Computed values

Re adatom on W(110); r2SCAN+rVV10; distance to the nearest W atom (at its lowest site): 2.41 Å; height above the clean surface's outermost atom (at its lowest site): 1.79 Å; Bader charge (at its lowest site): -0.60 e; magnitude of its Hirshfeld spin moment (at its lowest site): 0.00 μB